## Li2CuGe in F-43m, No. 216
PBE results
density of states within about 0.2 eV of the Fermi level: 0.266 states/eV per atom
mean Fermi velocity: 9.185 10⁵ m/s
Drude plasma energy (mean over directions): 6.738 eV
resistivity times mean free path, ρλ (mean over directions): 10.24 10⁻¹⁶ Ω m²